DFT results

compound; case; method; remark; result
amorphous Al2O3 on amorphous InGaZnO4; "O vacancy with added S (charge 0; 0.3 Å into the amorphous Al2O3 from the interface; nearest its centre are S at 0.0 Å, Al at 2.2 Å and Al at 2.4 Å) in a stack"; PBEsol on HSE06 geometries; "atoms' shifts narrowly missed their lab check; one small model of the interface; includes a wider rearrangement of the stack"; "defect-induced chemical shift of the oxygen 1s binding energy (initial state, one atom, highest value among 3 environments at 2.9 Å from the defect centre) 0.10 eV; change in O 1s binding energy on introducing the defect (initial-state model, single atom, lower in value of 2 kinds of site 3.0 Å from the defect centre) -0.10 eV; initial-state O 1s BE shift due to the defect for the atom with the higher of 2 distinct values 3.0 Å from its center 0.07 eV; change in O 1s binding energy on introducing the defect (initial-state model, single atom, lower in value of 2 kinds of site 3.1 Å from the defect centre) -0.09 eV; initial-state O 1s BE shift due to the defect for the atom with the higher of 2 distinct values 3.1 Å from its center -0.02 eV; O 1s ΔBE due to the defect (initial state, single atom, r = 3.2 Å from the defect centre) -0.34 eV"
amorphous SiO₂ capped with amorphous HfO₂; "interstitial O (charge -2; 0.3 Å into the amorphous SiO2 from the interface; nearest its centre are O at 0.0 Å, Si at 1.6 Å and Hf at 2.1 Å) in a stack"; PBEsol on HSE06 geometries; "atoms' shifts narrowly missed their lab check; one small model of the interface; includes a wider rearrangement of the stack; atoms move off their sites"; "change in O 1s binding energy on introducing the defect (initial-state model, single atom, lower in value of 2 kinds of site 2.7 Å from the defect centre) -0.46 eV; initial-state O 1s BE shift due to the defect for the atom with the higher of 2 distinct values 2.7 Å from its center -0.08 eV; O 1s ΔBE due to the defect (initial state, single atom, r = 3.1 Å from the defect centre) -0.48 eV; O 1s ΔBE due to the defect (initial state, single atom, r = 3.2 Å from the defect centre) -0.54 eV; Si 2p ΔBE due to the defect (initial state, single atom, r = 3.3 Å from the defect centre) -0.25 eV; O 1s ΔBE due to the defect (initial state, single atom, r = 3.3 Å from the defect centre) -0.35 eV"
orthorhombic Hf0.5Zr0.5O2(100) on amorphous SiO2; "O vacancy (charge 0; 4.5 Å into the orthorhombic Hf0.5Zr0.5O2 from the interface; nearest its centre are Zr at 2.0 Å, Hf at 2.1 Å and Zr at 2.2 Å) in a stack"; PBEsol on HSE06 geometries; "atoms' shifts narrowly missed their lab check; one small model of the interface; the alloy is an ordered stand-in"; "average initial-state O 1s BE shift due to the defect for the 2 atoms in the lower-valued of 2 groups 2.9 Å from its center 0.00 eV; defect-induced O 1s BE shift without final-state effects (mean of 2 atoms 2.9 Å from the defect center, higher signed value of the 2 site types there) 0.09 eV; O 1s ΔBE due to the defect (initial state, single atom, r = 3.1 Å from the defect centre) 0.05 eV; O 1s ΔBE due to the defect (initial state, single atom, r = 3.2 Å from the defect centre) 0.00 eV; Hf 4f ΔBE due to the defect (initial state, single atom, r = 3.3 Å from the defect centre) -0.02 eV; Hf 4f ΔBE due to the defect (initial state, single atom, r = 3.4 Å from the defect centre) -0.09 eV"
amorphous In₃GaZn₂O₈ capped with amorphous HfO₂; "N on O's site with added H (charge +6; 1.2 Å into the amorphous In3GaZn2O8 from the interface; nearest its centre are H at 1.2 Å, N at 1.2 Å and O at 1.3 Å) in a stack"; PBEsol on HSE06 geometries; "atoms' shifts narrowly missed their lab check; one small model of the interface; includes a wider rearrangement of the stack; atoms move off their sites"; "O 1s ΔBE due to the defect (initial state, single atom, r = 1.3 Å from the defect centre) 2.91 eV; O 1s ΔBE due to the defect (initial state, single atom, r = 1.8 Å from the defect centre) 1.57 eV; O 1s ΔBE due to the defect (initial state, single atom, r = 2.5 Å from the defect centre) 2.40 eV; Zn 2p ΔBE due to the defect (initial state, single atom, r = 2.5 Å from the defect centre) 0.62 eV; O 1s ΔBE due to the defect (initial state, single atom, r = 2.8 Å from the defect centre) 1.14 eV; Hf 4f ΔBE due to the defect (initial state, single atom, r = 3.0 Å from the defect centre) 1.31 eV"